Simulation summary

At the PET-OMat-S (machine-learned potential) level, LiVPtZn (F-43m) (on the lattice of LiNbPtZn) shows a bulk modulus of 80 GPa. At the r2SCAN+rVV10 level, monoclinic H₄CdO₂F₂ (C2/m, no. 12) shows a ⟨d⟩ from the Cd site to its 6 NNs of 2.253 Å. At the vdW-DF3-opt2 level, cubic Rh₂CuGe (Fm-3m, no. 225) shows a calculated band gap of 0.0 eV. According to MS1, cubic GaSb (Pa-3, no. 205) has a density of electronic states g(E) within roughly 0.4 eV on either side of the Fermi level of 0.176 states/eV per atom. At the DFT-PBEsol level, orthorhombic FeIr₂Co (Pmmn, no. 59) shows an a of 4.157 Å, a b lattice parameter of 5.310 Å, a unit-cell edge length c of 4.431 Å, a density ρ of 16.95 g/cm^3, a mean distance to the closest neighbouring atom of 2.533 Å and a minimum first-shell coordination distance d_min of Fe of 2.533 Å. At the DFT-r2SCAN level, tetragonal Ti₃RuZn₂ (P4/mmm, no. 123) shows an a of 3.102 Å, a unit-cell edge length c of 9.331 Å, a density ρ of 6.941 g/cm^3, a mean distance to the closest neighbouring atom of 2.681 Å, a minimum first-shell coordination distance d_min of Ru of 2.657 Å and a d_max from Ru to its first coordination shell of 2.657 Å. At the DD-r2SCANH level, rhombohedral Na₂MgSnCl₆ (R3, no. 146) shows a calculated lowest direct bandgap of 5.784 eV. At the PET-OMat-S (machine-learned potential) level, rhombohedral PbCdTe₂ (R3m, no. 160) (remark: without LO-TO splitting) shows a top zone-centre optical mode of 127 cm^-1.